DFT results

- Cd2TlPN4 (Pmn21): PET-OMat-S (machine-learned potential) bulk modulus 116 GPa
- beta-trigermanium tetranitride, +3.6% shear, axes [1-100] and [11-20]: PBEsol energy relative to the unstrained cell 3.532 meV/atom, shear stress 2.548 GPa
- Ta2VMoC4 (No. 160): PBEsol volume 10.2 Å³ per atom
- NbTaC2 (P4mm): PET-OMAD-S (machine-learned potential) bulk modulus 292 GPa